compound	system	theory	remark	binding energy ΔEb at EF − EV(Si) = 0 (reference: F interstitial 8.1 Å into the Si, positive for a bound state) [eV]	energy gained on trapping F from an interstitial site 8.1 Å deep in the Si with EF at Si midgap [eV]	energy released on capture of an interstitial F atom from 8.1 Å inside the Si (EC − EF = 0 in Si) [eV]
Si dangling bond (backed by three Si) with added F near the interface of SiO2 on Si(001) (model 3)	0.9 Å into the Si from interface 2	DFT-HSE06	one site in one model; the site was built around H, so may be tight; a lower structure may be missing; not checked against measurements	2.19	2.75	2.69